{"compound": "Ba4CaNb3O12", "space_group": "Im-3m", "method": "r2SCAN", "density of states at the Fermi level [per eV per atom]": 0.24}
{"compound": "Ba6RhIn", "space_group": "C2/m", "method": "r²SCAN+rVV10", "density of states at the Fermi level [per eV per atom]": 0.73}
{"compound": "Sc4TiPt5", "space_group": "P4/mmm", "method": "r2SCAN", "density of states at the Fermi level [per eV per atom]": 0.75}
{"compound": "BaZn3Ga4", "space_group": "P4/mmm", "method": "r2SCAN", "density of states at the Fermi level [per eV per atom]": 0.36}
{"compound": "ZrPt2Au", "space_group": "I-4m2", "method": "r2SCAN", "density of states at the Fermi level [per eV per atom]": 0.27}
{"compound": "PdCuZn2", "space_group": "P4/mmm", "method": "r2SCAN", "density of states at the Fermi level [per eV per atom]": 0.34}
{"compound": "Ca3PdAl3Ge2", "space_group": "P-62m", "method": "r2SCAN", "density of states at the Fermi level [per eV per atom]": 0.33}
{"compound": "Ti2V2Mo5", "space_group": "P1", "method": "r2SCAN", "density of states at the Fermi level [per eV per atom]": 0.89}
{"compound": "La2TiCuAs2O2", "space_group": "P-4m2", "method": "r2SCAN", "density of states at the Fermi level [per eV per atom]": 0.22}
{"compound": "Sc2Ga2Al", "space_group": "P4/mbm", "method": "r2SCAN", "density of states at the Fermi level [per eV per atom]": 0.54}
{"compound": "Sc2Rh3Ga2", "space_group": "C2/m", "method": "r2SCAN", "density of states at the Fermi level [per eV per atom]": 0.38}
{"compound": "Cu4Zn4Al", "space_group": "I4/mmm", "method": "r2SCAN", "density of states at the Fermi level [per eV per atom]": 0.23}